DFT results

PBE+D3(BJ) predicts that Sn3S4Se2 (Cm) has a m_e* of 0.34 m_e.